First-principles data

[r2SCAN meta-GGA] Lu2S3 (space group Pnma): energy separation between the two highest valence bands = 0.21 eV
[r2SCAN meta-GGA] RbMgAlH6 (space group Imma): energy separation between the two highest valence bands = 0.00 eV
[r2SCAN+rVV10] Ba4SnSb4 (space group P42/nmc): energy separation between the two highest valence bands = 0.00 eV
[r2SCAN+rVV10] K4BeAs2 (space group R-3m): energy separation between the two highest valence bands = 0.00 eV
[r2SCAN+rVV10] C30H28N6NiO4S2 (space group P-1): energy separation between the two highest valence bands = 0.21 eV
[r2SCAN+rVV10] Cs3PrEr2Te6 (space group C2/m): energy separation between the two highest valence bands = 0.00 eV
[r2SCAN meta-GGA] NaBa2Al2H11 (space group I4/mmm): energy separation between the two highest valence bands = 0.82 eV
[r2SCAN meta-GGA] K2U3Te4O18 (space group P-1): energy separation between the two highest valence bands = 0.08 eV
[r2SCAN+rVV10] Cu6TaVTe8 (space group P-4m2): energy separation between the two highest valence bands = 0.00 eV
[r2SCAN meta-GGA] Cu2InBS4 (space group I-4): energy separation between the two highest valence bands = 0.00 eV
[r2SCAN+rVV10] CsTlRuBr6 (space group P312): energy separation between the two highest valence bands = 0.01 eV
[r2SCAN+rVV10] CsYCd2Br8 (space group C2/m): energy separation between the two highest valence bands = 0.19 eV
[r2SCAN+rVV10] Na2Ge2Se5 (space group Pna2_1): energy separation between the two highest valence bands = 0.00 eV
[r2SCAN+rVV10] C18H21N (space group P-1): energy separation between the two highest valence bands = 0.11 eV
[r2SCAN meta-GGA] chalcopyrite AgAlSe2: energy separation between the two highest valence bands = 0.20 eV
[r2SCAN+rVV10] C14H6Cl2F4N6 (space group P2_1/c): energy separation between the two highest valence bands = 0.00 eV
[r2SCAN meta-GGA] Cs3Mg2HgF9 (space group P-3m1): energy separation between the two highest valence bands = 0.00 eV
[r2SCAN+rVV10] Sr3As4 (space group Fdd2): energy separation between the two highest valence bands = 0.11 eV
[r2SCAN+rVV10] spinel Er2MgSe4: energy separation between the two highest valence bands = 0.00 eV
[r2SCAN+rVV10] C16H10BrNO3 (space group P-1): energy separation between the two highest valence bands = 0.11 eV
[r2SCAN+rVV10] Hg3ZrSe2Cl6 (space group P-3m1): energy separation between the two highest valence bands = 0.00 eV
[r2SCAN+rVV10] SrSnS2 (space group Cm): energy separation between the two highest valence bands = 2.49 eV
[r2SCAN meta-GGA] Ca2LuSbO6 (space group R-3): energy separation between the two highest valence bands = 0.11 eV
[r2SCAN+rVV10] C15H13N3O3 (space group P-1): energy separation between the two highest valence bands = 0.16 eV
[r2SCAN meta-GGA] NaMg2NpO6 (space group R3): energy separation between the two highest valence bands = 0.08 eV
[r2SCAN+rVV10] Fr3Cu3Sb2 (space group R-3m): energy separation between the two highest valence bands = 0.06 eV
[r2SCAN+rVV10] C6H7AuN4 (space group P-1): energy separation between the two highest valence bands = 0.04 eV
[r2SCAN meta-GGA] clinoenstatite-type MgGeO3: energy separation between the two highest valence bands = 0.42 eV
[r2SCAN meta-GGA] RbNaNiAs2 (space group Cmcm): energy separation between the two highest valence bands = 0.65 eV
[r2SCAN+rVV10] RaAtF (space group P4/nmm): energy separation between the two highest valence bands = 0.00 eV
[r2SCAN meta-GGA] TmHfF7 (space group P2_1): energy separation between the two highest valence bands = 0.01 eV
[r2SCAN meta-GGA] KTbCr2O8 (space group P2_12_12_1): energy separation between the two highest valence bands = 0.00 eV